DFT results

L10 NiFe, +2.25% shear, axes [100] and [001]
functional: DFT (r2SCAN)
net magnetic moment: 1.77 μB/atom
expt.: unstrained Fe0.5Ni0.5 (alloy, Fm-3m): saturation moment per atom 1.56 μB (single crystal, 300 K, disordered, volume magnetization)

monoclinic Mn2Fe3Co2 (Cm, No. 8), +3.6% shear, axes [010] and [001]
functional: hybrid DFT (HSE06)
net magnetic moment: 2.72 μB/atom

monoclinic Ni4Co2AuIn3 (Pm, No. 6), +0.75% (001) biaxial strain
functional: DFT (r2SCAN)
net magnetic moment: 0.49 μB/atom

K2Pd2CoS4 (Fmmm), spins ferromagnetic
functional: hybrid DFT (HSE06)
net magnetic moment: 0.11 μB/atom

monoclinic AgNiI4 (C2, No. 5), +3% shear, axes [010] and [100]
functional: DFT (r2SCAN)
net magnetic moment: 0.00 μB/atom

rhombohedral V6Pt7 (R-3m, No. 166)
functional: OFR2
remark: doubtful
net magnetic moment: 0.27 μB/atom

monoclinic LaY2Co4Ga2 (C2/m, No. 12), ε_[001] = +0.75%, uniaxial
functional: GAM
net magnetic moment: 0.47 μB/atom

monoclinic Co2Pt2Ni3 (Cm, No. 8)
functional: HISS
net magnetic moment: 1.08 μB/atom

triclinic FeMn3Pd3 (P1, No. 1)
functional: DFT (PBEsol)
net magnetic moment: 0.00 μB/atom

tetragonal MnPtAu2 (P4/mmm, No. 123)
functional: DFT (r2SCAN)
remark: not the ground state
net magnetic moment: 1.22 μB/atom

PrFeSiGe (Amm2), -3% uniaxial strain along [001], other dimensions held
functional: DFT (r2SCAN)
remark: doubtful
net magnetic moment: 0.56 μB/atom

monoclinic Ca2CoNi3 (C2/m, No. 12)
functional: DFT (LDA)
net magnetic moment: 0.00 μB/atom

trirutile Ta2VO6
functional: r2SCANh
remark: not the ground state
net magnetic moment: 0.33 μB/atom

RuAgCo (Pmm2), on the lattice of RuIrCo
functional: LDA (VWN)
net magnetic moment: 0.53 μB/atom

cubic Co3Si (Pm-3m, No. 221)
functional: r2SCAN+SOC
net magnetic moment: 1.12 μB/atom

trigonal V2Pt3S5Se5 (P3m1, No. 156)
functional: r2SCAN+D3(BJ)
net magnetic moment: 0.15 μB/atom

orthorhombic Co2AlSn (Cmcm, No. 63)
functional: DFT (r2SCAN)
net magnetic moment: 0.35 μB/atom

orthorhombic MgV2O5 (Cmcm, No. 63)
functional: B1WC
net magnetic moment: 0.25 μB/atom

tetragonal MnFe9CoPt (P4mm, No. 99)
functional: DFT (r2SCAN)
net magnetic moment: 2.53 μB/atom

Rb2LiNiF6 (Fm-3m), spins ferromagnetic
functional: PBEsol+SOC
net magnetic moment: 0.10 μB/atom

cubic ScIrCoGe (F-43m, No. 216), at a pressure of 5 GPa
functional: optB88-vdW
net magnetic moment: 0.25 μB/atom

tetragonal TiVF6 (I4/mmm, No. 139), at the lattice parameters of ZrVF6
functional: DFT (r2SCAN)
net magnetic moment: 0.00 μB/atom

tetragonal Y5FeAg4 (P4/mmm, No. 123)
functional: DFT (r2SCAN)
net magnetic moment: 0.16 μB/atom

monoclinic MnV5B8 (C2, No. 5), -1.5% (100) biaxial strain
functional: DFT (PBEsol)
net magnetic moment: 0.00 μB/atom

CoPd3 (P63/mmc)
functional: DFT (LDA)
net magnetic moment: 0.78 μB/atom
expt.: CoPd3 (phase not stated): saturation moment per atom 0.84 μB

tetragonal Ba3Mn2S6 (I4/mmm, No. 139), ferromagnetic order
functional: DFT (PBEsol)
net magnetic moment: 0.73 μB/atom

monoclinic BaCuCrF6 (C2, No. 5)
functional: LDA+U
net magnetic moment: 0.33 μB/atom

cubic Ba2FePtO6 (Fm-3m, No. 225), +0.8% (110) biaxial strain
functional: hybrid DFT (HSE06)
net magnetic moment: 0.60 μB/atom

rhombohedral SmTlTe2 (R-3m, No. 166)
functional: PBEsol+SOC
net magnetic moment: 1.30 μB/atom

K3NiO2 (P42/mnm)
functional: mBEEF
net magnetic moment: 0.17 μB/atom

hexagonal Pu2Co (P-62m, No. 189), +1.2% (0001) biaxial strain
functional: DFT (r2SCAN)
remark: doubtful: it relaxed to a cell whose proportions differ from the given one's by over 8%
net magnetic moment: 3.54 μB/atom

tetragonal CrPt12Sn3 (P4/mmm, No. 123), at the lattice parameters of CrNi12Sn3
functional: DFT (PBEsol)
net magnetic moment: 0.17 μB/atom